{"formula": "CrB-type YGe", "xc": "r²SCAN+D3(BJ)", "DOS within ~0.4 eV of EF [states/eV per atom]": 0.467}
{"formula": "LaZrCo2Ge2", "sg": "P-3m1, no. 164", "xc": "hybrid DFT (HSE06)", "DOS within ~0.4 eV of EF [states/eV per atom]": 0.414}
{"formula": "AgInSe2", "sg": "Pmn21", "xc": "LAK", "DOS within ~0.4 eV of EF [states/eV per atom]": 0.054}
{"formula": "TaNb2In", "sg": "P2/c", "case": "2 + 2 superlattice", "xc": "DFT (PBEsol)", "DOS within ~0.4 eV of EF [states/eV per atom]": 0.764}